* lithium aluminate (P4$_1$2$_1$2, tetragonal): DFT (r2SCAN) crystal density 2.63 g cm⁻³, energy relative to competing phases 14 meV/atom, cohesive energy of the solid 5.67 eV/atom [experiment: density = 2.55 g/cm³ (γ)]